HfGeTe4 (Cmc21) by rev-vdW-DF2 → vacuum level offset ΔE_vac between the two sides of an isolated layer 0.00 eV, freestanding single-layer electron affinity (EA) 4.167 eV